CaHgCl2 (R-3m); DFT-PBEsol; formation energy per atom -1.73 eV atom⁻¹
Ca2Rh3 (Immm); PET-OMat-S (machine-learned potential); formation energy per atom -0.32 eV atom⁻¹
K2MgCdAs2 (P-4m2); PBEsol+D3(BJ); formation energy per atom -0.64 eV atom⁻¹
ZrNbTa2Ge2 (P4mm); r2SCAN+SOC; formation energy per atom -0.53 eV atom⁻¹
KLi2F3 (Immm); DFT (LDA); formation energy per atom -3.08 eV atom⁻¹
AgGaSTe (Cc); r2SCAN+D3(BJ)+SOC; formation energy per atom -0.46 eV atom⁻¹
AlNbO4 (aluminium niobate) (I-4m2); MACE-MPA-0+D3(BJ) (machine-learned potential); formation energy per atom -2.85 eV atom⁻¹
AuSnSb (P213); PET-OMat-S (machine-learned potential); formation energy per atom -0.13 eV atom⁻¹